hexagonal intermetallic Zr5AlPb3 [P63/mcm, hexagonal] / the Boltzmann equation for a metal (on r2SCAN's electron-phonon coupling, with PBEsol's spin-orbit correction) / conduction-electron mean free path at 300 K calculated with r2SCAN plus any correction for spin-orbit interaction: 3.3 nm / phonon-limited electrical resistivity at 300 K (r2SCAN, including any spin-orbit correction): 85.32 micro-ohm cm / r2SCAN square-wire resistivity ρ (w = 8 nm, T = 300 K, any SOC correction included): 52.3 micro-ohm cm / Drude relaxation time at 300 K (r2SCAN, with any spin-orbit correction): 9.5 fs / electrical resistivity anisotropy ratio (max/min): 3.67 / phonon-limited electrical resistivity at 300 K in the lowest-resistivity direction: 43.94 micro-ohm cm
monoclinic Mg2RuSi2 (magnesium ruthenium silicide) [C2/m, monoclinic] / phonons alone in r2SCAN, at 300 K / conduction-electron mean free path at 300 K calculated with r2SCAN plus any correction for spin-orbit interaction: 6.9 nm / phonon-limited electrical resistivity at 300 K (r2SCAN, including any spin-orbit correction): 30.61 micro-ohm cm
ScZrN2 [P4/mmm] / phonons alone in r2SCAN, at 300 K / conduction-electron mean free path at 300 K calculated with r2SCAN plus any correction for spin-orbit interaction: 10.7 nm / phonon-limited electrical resistivity at 300 K (r2SCAN, including any spin-orbit correction): 10.69 micro-ohm cm
orthorhombic intermetallic BaMg5Pd2 [Immm, orthorhombic] / phonons alone in r2SCAN, at 300 K / conduction-electron mean free path at 300 K calculated with r2SCAN plus any correction for spin-orbit interaction: 10.5 nm / phonon-limited electrical resistivity at 300 K (r2SCAN, including any spin-orbit correction): 15.64 micro-ohm cm
La3ZnO [Imma] / phonons alone in r2SCAN, at 300 K / conduction-electron mean free path at 300 K calculated with r2SCAN plus any correction for spin-orbit interaction: 2.7 nm / phonon-limited electrical resistivity at 300 K (r2SCAN, including any spin-orbit correction): 92.37 micro-ohm cm
monoclinic Zr2RuSi2 (zirconium ruthenium silicide) [C2/m, monoclinic] / phonons alone in r2SCAN, at 300 K / conduction-electron mean free path at 300 K calculated with r2SCAN plus any correction for spin-orbit interaction: 4.9 nm / phonon-limited electrical resistivity at 300 K (r2SCAN, including any spin-orbit correction): 58.30 micro-ohm cm
orthorhombic Sc3AuN (scandium gold nitride) [Imma, orthorhombic] / the Boltzmann equation for a metal (on r2SCAN's electron-phonon coupling, with PBEsol's spin-orbit correction) / conduction-electron mean free path at 300 K calculated with r2SCAN plus any correction for spin-orbit interaction: 2.7 nm / ρph(300 K): 95.42 micro-ohm cm / r2SCAN square-wire resistivity ρ (w = 8 nm, T = 300 K, any SOC correction included): 101.9 micro-ohm cm / Drude relaxation time at 300 K (r2SCAN, with any spin-orbit correction): 7.7 fs / r2SCAN electrical resistivity anisotropy ratio (max/min, including any SOC correction): 1.38 / ρph(300 K) along the best-conducting direction (r2SCAN, SOC-corrected where applicable): 80.36 micro-ohm cm
orthorhombic HfIrSi (hafnium iridium silicide) [Pnma, orthorhombic] / the Boltzmann equation for a metal (on r2SCAN's electron-phonon coupling, with PBEsol's spin-orbit correction) / conduction-electron mean free path at 300 K calculated with r2SCAN plus any correction for spin-orbit interaction: 1.6 nm / ρph(300 K): 141.29 micro-ohm cm / r2SCAN square-wire resistivity ρ (w = 8 nm, T = 300 K, any SOC correction included): 133.2 micro-ohm cm / Drude relaxation time at 300 K (r2SCAN, with any spin-orbit correction): 5.0 fs / r2SCAN electrical resistivity anisotropy ratio (max/min, including any SOC correction): 1.43 / ρph(300 K) along the best-conducting direction (r2SCAN, SOC-corrected where applicable): 118.54 micro-ohm cm
orthorhombic intermetallic Th2Cu2Sn [Cmmm, orthorhombic] / the Boltzmann equation for a metal (on r2SCAN's electron-phonon coupling, with PBEsol's spin-orbit correction) / conduction-electron mean free path at 300 K calculated with r2SCAN plus any correction for spin-orbit interaction: 3.1 nm / phonon-limited electrical resistivity at 300 K (r2SCAN, including any spin-orbit correction): 55.33 micro-ohm cm / r2SCAN square-wire resistivity ρ (w = 8 nm, T = 300 K, any SOC correction included): 52.7 micro-ohm cm / Drude relaxation time at 300 K (r2SCAN, with any spin-orbit correction): 7.2 fs / electrical resistivity anisotropy ratio (max/min): 1.55 / phonon-limited electrical resistivity at 300 K in the lowest-resistivity direction: 42.36 micro-ohm cm
monoclinic Pr2C2H [C2/c, monoclinic] / phonons alone in r2SCAN, at 300 K / conduction-electron mean free path at 300 K calculated with r2SCAN plus any correction for spin-orbit interaction: 5.7 nm / phonon-limited electrical resistivity at 300 K (r2SCAN, including any spin-orbit correction): 72.47 micro-ohm cm
tetragonal dizirconium silicide [I4/mcm, tetragonal] / phonons alone in r2SCAN, at 300 K / conduction-electron mean free path at 300 K calculated with r2SCAN plus any correction for spin-orbit interaction: 9.9 nm / ρph(300 K): 20.43 micro-ohm cm; vs observed: resistivity = 49.4 μΩ cm (tetragonal)
Ba2Cu6P3 [P-62m] / phonons alone in r2SCAN, at 300 K / conduction-electron mean free path at 300 K calculated with r2SCAN plus any correction for spin-orbit interaction: 18.6 nm / ρph(300 K): 30.33 micro-ohm cm
NiSi [Pmmn] / phonons alone in r2SCAN, at 300 K / conduction-electron mean free path at 300 K calculated with r2SCAN plus any correction for spin-orbit interaction: 15.3 nm / phonon-limited electrical resistivity at 300 K (r2SCAN, including any spin-orbit correction): 9.57 micro-ohm cm
Ti3W2MoB4 [Amm2] / the Boltzmann equation for a metal (on r2SCAN's electron-phonon coupling, with PBEsol's spin-orbit correction) / conduction-electron mean free path at 300 K calculated with r2SCAN plus any correction for spin-orbit interaction: 10.2 nm / ρph(300 K): 16.14 micro-ohm cm / r2SCAN square-wire resistivity ρ (w = 8 nm, T = 300 K, any SOC correction included): 16.8 micro-ohm cm / Drude relaxation time at 300 K (r2SCAN, with any spin-orbit correction): 20.4 fs / r2SCAN electrical resistivity anisotropy ratio (max/min, including any SOC correction): 2.65 / ρph(300 K) along the best-conducting direction (r2SCAN, SOC-corrected where applicable): 9.50 micro-ohm cm
orthorhombic Sc2Nb3Si3 (scandium niobium silicide) [Amm2, orthorhombic] / phonons alone in r2SCAN, at 300 K / conduction-electron mean free path at 300 K calculated with r2SCAN plus any correction for spin-orbit interaction: 5.8 nm / phonon-limited electrical resistivity at 300 K (r2SCAN, including any spin-orbit correction): 71.19 micro-ohm cm
CrSi2-type tantalum digermanide / the Boltzmann equation for a metal (on r2SCAN's electron-phonon coupling, with PBEsol's spin-orbit correction) / conduction-electron mean free path at 300 K calculated with r2SCAN plus any correction for spin-orbit interaction: 5.5 nm / phonon-limited electrical resistivity at 300 K (r2SCAN, including any spin-orbit correction): 43.52 micro-ohm cm / r2SCAN square-wire resistivity ρ (w = 8 nm, T = 300 K, any SOC correction included): 56.6 micro-ohm cm / electron mean free time in the Drude model at 300 K: 7.8 fs / r2SCAN electrical resistivity anisotropy ratio (max/min, including any SOC correction): 1.08 / ρph(300 K) along the best-conducting direction (r2SCAN, SOC-corrected where applicable): 41.33 micro-ohm cm
ScHf5 [P-62m] / the Boltzmann equation for a metal (on r2SCAN's electron-phonon coupling, with PBEsol's spin-orbit correction) / conduction-electron mean free path at 300 K calculated with r2SCAN plus any correction for spin-orbit interaction: 5.2 nm / phonon-limited electrical resistivity at 300 K (r2SCAN, including any spin-orbit correction): 39.19 micro-ohm cm / r2SCAN square-wire resistivity ρ (w = 8 nm, T = 300 K, any SOC correction included): 56.2 micro-ohm cm / Drude relaxation time at 300 K (r2SCAN, with any spin-orbit correction): 11.7 fs / r2SCAN electrical resistivity anisotropy ratio (max/min, including any SOC correction): 1.14 / ρph(300 K) along the best-conducting direction (r2SCAN, SOC-corrected where applicable): 37.54 micro-ohm cm
orthorhombic Sc4As3Se [Cmmm, orthorhombic] / phonons alone in r2SCAN, at 300 K / conduction-electron mean free path at 300 K calculated with r2SCAN plus any correction for spin-orbit interaction: 14.3 nm / phonon-limited electrical resistivity at 300 K (r2SCAN, including any spin-orbit correction): 16.50 micro-ohm cm
Zr6N [P-31m] / phonons alone in r2SCAN, at 300 K / conduction-electron mean free path at 300 K calculated with r2SCAN plus any correction for spin-orbit interaction: 3.5 nm / phonon-limited electrical resistivity at 300 K (r2SCAN, including any spin-orbit correction): 89.88 micro-ohm cm
PbY3N2 [P63/mmc] / the Boltzmann equation for a metal (on r2SCAN's electron-phonon coupling, with PBEsol's spin-orbit correction) / conduction-electron mean free path at 300 K calculated with r2SCAN plus any correction for spin-orbit interaction: 11.9 nm / ρph(300 K): 23.68 micro-ohm cm / r2SCAN square-wire resistivity ρ (w = 8 nm, T = 300 K, any SOC correction included): 31.2 micro-ohm cm / Drude relaxation time at 300 K (r2SCAN, with any spin-orbit correction): 17.3 fs / r2SCAN electrical resistivity anisotropy ratio (max/min, including any SOC correction): 13.84 / ρph(300 K) along the best-conducting direction (r2SCAN, SOC-corrected where applicable): 16.36 micro-ohm cm
orthorhombic intermetallic Pd2PtAg [Cmmm, orthorhombic] / the Boltzmann equation for a metal (on r2SCAN's electron-phonon coupling, with PBEsol's spin-orbit correction) / conduction-electron mean free path at 300 K calculated with r2SCAN plus any correction for spin-orbit interaction: 8.2 nm / phonon-limited electrical resistivity at 300 K (r2SCAN, including any spin-orbit correction): 11.92 micro-ohm cm / r2SCAN square-wire resistivity ρ (w = 8 nm, T = 300 K, any SOC correction included): 14.5 micro-ohm cm / Drude relaxation time at 300 K (r2SCAN, with any spin-orbit correction): 13.1 fs / electrical resistivity anisotropy ratio (max/min): 1.49 / phonon-limited electrical resistivity at 300 K in the lowest-resistivity direction: 9.63 micro-ohm cm
monoclinic Sc5S7 (scandium sulfide) [C2/m, monoclinic] / phonons alone in r2SCAN, at 300 K / conduction-electron mean free path at 300 K calculated with r2SCAN plus any correction for spin-orbit interaction: 7.0 nm / ρph(300 K): 82.22 micro-ohm cm
monoclinic Ti3TaC (titanium tantalum carbide) [C2/m, monoclinic] / the Boltzmann equation for a metal (on r2SCAN's electron-phonon coupling, with PBEsol's spin-orbit correction) / conduction-electron mean free path at 300 K calculated with r2SCAN plus any correction for spin-orbit interaction: 1.2 nm / phonon-limited electrical resistivity at 300 K (r2SCAN, including any spin-orbit correction): 167.92 micro-ohm cm / r2SCAN square-wire resistivity ρ (w = 8 nm, T = 300 K, any SOC correction included): 164.0 micro-ohm cm / electron mean free time in the Drude model at 300 K: 5.65 fs / r2SCAN electrical resistivity anisotropy ratio (max/min, including any SOC correction): 1.57 / ρph(300 K) along the best-conducting direction (r2SCAN, SOC-corrected where applicable): 140.61 micro-ohm cm
orthorhombic intermetallic YPdSn [Pnma, orthorhombic] / the Boltzmann equation for a metal (on r2SCAN's electron-phonon coupling, with PBEsol's spin-orbit correction) / conduction-electron mean free path at 300 K calculated with r2SCAN plus any correction for spin-orbit interaction: 6.2 nm / phonon-limited electrical resistivity at 300 K (r2SCAN, including any spin-orbit correction): 35.63 micro-ohm cm / r2SCAN square-wire resistivity ρ (w = 8 nm, T = 300 K, any SOC correction included): 42.2 micro-ohm cm / Drude relaxation time at 300 K (r2SCAN, with any spin-orbit correction): 9.8 fs / electrical resistivity anisotropy ratio (max/min): 1.64 / phonon-limited electrical resistivity at 300 K in the lowest-resistivity direction: 26.81 micro-ohm cm